With HISS, we obtain for the SiO2/4H-SiC(11-20) interface with one nearby C atom replaced by Si (3.7 Å into the 4H-SiC from interface 2, at a site bonded to 4 Si) (remark: one site in one model; a metastable level in HSE06; includes a wider rearrangement of the stack; not converged with the cell's size; the same calculation in HSE06 missed its lab check) a trap energy ET − EV for the +1/0 transition, with EV of 4H-SiC of 1.17 eV.